r2SCAN+U gives the (01-12) surface of GaCr(BO3)2 (space group R-3) (ending in half a plane of O over half a plane of B2O2, half a plane of O and GaCr, from the bulk band edges) an ionization energy of 8.15 eV.

r²SCAN predicts that a Sr₂CaBN₃(110) slab (space group No. 123) (Sr₂CaBN₃ termination above Sr₂CaBN₃, from the bulk band edges) has an ionization energy of 2.35 eV.

HSE06 gives the (001) surface of KSn2Br5 (space group I4/mcm) (ending in half a plane of K over 2 Br, from the bulk band edges) an ionization energy of 5.58 eV.

In the lab, CuInS2 (I-42d) shows an ionisation energy of 5.05 eV. r²SCAN gives a CuInS₂(110) slab (space group No. 33) (CuS termination above S, from the bulk band edges) an ionization energy of 5.53 eV.

r²SCAN gives a scheelite-type LaAsO₄(101) slab (La termination above O, from the bulk band edges) an ionization energy of 5.89 eV.

r2SCAN+rVV10 gives an In₂SbP(101) slab (space group No. 122) (half a layer of Sb termination above In, from the bulk band edges) an ionization energy of 4.66 eV.

r2SCAN+rVV10 predicts that the (110) surface of HgZnSe2 (space group Pna21) (ending in Se over Zn, from the bulk band edges) has an ionization energy of 5.66 eV.

r²SCAN gives a stillwellite-type BaBPO₅(213̄0) slab (O termination above half a layer of O, BaP (out of Ba₂BP₂O₂), O (out of 3 O), O (out of BO₂), O, half a layer of O, BaBP (out of Ba₂BP₂O₂), BO₂, O, 3 O, O, BO (out of BO₂) and BaP, from the bulk band edges) an ionization energy of 7.00 eV.

r²SCAN gives a skutterudite Rh₂Ge₃Se₃(011̄2) slab (half a layer of Rh₄Ge₂Se₂ termination above 2 Se, from the bulk band edges) an ionization energy of 4.62 eV.

HSE06 gives a BaCu₃InS₄(100) slab (space group No. 40) (half a layer of Ba termination above S, from the bulk band edges) an ionization energy of 3.88 eV.

r2SCAN+rVV10 gives a CuZn₂GaTe₄(001) slab (space group No. 121) (half a layer of Zn termination above 2 Te, from the bulk band edges) an ionization energy of 4.77 eV.

HSE06 predicts that a Ba₂InSn(001) slab (space group No. 11) (Ba termination above Sn, from the bulk band edges) has an ionization energy of 1.85 eV.

r²SCAN predicts that the (110) surface of Cu2In2Se3S (space group C2) (ending in Se over In, from the bulk band edges) has an ionization energy of 5.12 eV.

r2SCAN+rVV10 gives a Sb₂Te₅(201̄) slab (space group No. 12) (Te termination above Te and Sb, from the bulk band edges) an ionization energy of 4.82 eV.

HSE06 predicts that the (001) surface of MnTiVSe2S2 (space group Cm) (ending in Se over TiS, from the bulk band edges) has an ionization energy of 5.25 eV.

r²SCAN predicts that a Na₂Zn(OH)₄(001) slab (space group No. 14) (H (out of OH) termination above O, H, Na, O (out of OH) and Zn, from the bulk band edges) has an ionization energy of 5.40 eV.

HSE06 predicts that a Ba₈AgBi₅(001) slab (space group No. 82) (half a layer of Ag termination above 2 Ba, from the bulk band edges) has an ionization energy of 3.21 eV.

HSE06 predicts that the (10-1) surface of Ca2ScRuO6 (space group P21/c) (ending in O over O and O, from the bulk band edges) has an ionization energy of 6.43 eV.

r2SCAN+rVV10 predicts that an InSb₂S₄F(201̄) slab (space group No. 12) (F termination above In, from the bulk band edges) has an ionization energy of 6.30 eV.

HSE06 gives a Zn₂GeSiAs₄(110) slab (space group No. 82) (ZnSiAs₂ termination above ZnGeAs₂, from the bulk band edges) an ionization energy of 5.36 eV.

HSE06 gives the (01-12) surface of FeAlF6 (space group R-3) (ending in F over 2 F, from the bulk band edges) an ionization energy of 12.75 eV.

HSE06 gives a Rb₂Be₂Si₂O₇(010) slab (space group No. 34) (Si termination above Be₂O₆, from the bulk band edges) an ionization energy of 7.39 eV.

r²SCAN predicts that the (021) surface of BaRh2Si9 (space group C2/c) (ending in Si over BaRh, from the bulk band edges) has an ionization energy of 3.97 eV.

HSE06 gives a half-Heusler TiPtSn(111) slab (Sn termination above Pt, from the bulk band edges) an ionization energy of 4.56 eV.

r²SCAN predicts that a BaAgSF(101) slab (space group No. 129) (Ba termination above AgF, from the bulk band edges) has an ionization energy of 3.08 eV.

r2SCAN+rVV10 predicts that a BaAu₂Se₂(001) slab (space group No. 141) (half a layer of Au termination above Se, from the bulk band edges) has an ionization energy of 4.66 eV.

r2SCAN+rVV10 gives a Cu(IO₃)₂(001) slab (space group No. 11) (2 O termination above I, from the bulk band edges) an ionization energy of 5.88 eV.

r2SCAN+rVV10 gives a TlTbSe₂(101̄4) slab (space group No. 166) (Se termination above TlTb, from the bulk band edges) (remark: 4f levels left out) an ionization energy of 4.21 eV.

HSE06 predicts that a Ge₇Si₉(104̄) slab (space group No. 1) (Ge₃Si₅ termination above Ge₄Si₄, from the bulk band edges) has an ionization energy of 5.07 eV.

HSE06 predicts that a SrAg₂V₄O₁₂(111) slab (space group No. 125) (2 O (out of 3 O) termination above half a layer of Ag, 2 O, O (out of 3 O) and 4 V, from the bulk band edges) has an ionization energy of 7.68 eV.

r²SCAN gives a Mn₂AlCr₃Se₈(011̄2) slab (space group No. 166) (half a layer of Mn termination above 2 Se and AlCr, from the bulk band edges) an ionization energy of 5.48 eV.

HSE06 predicts that a Ba₂InSbO₆(100) slab (space group No. 225) (InSbO₄ termination above O, from the bulk band edges) has an ionization energy of 6.64 eV.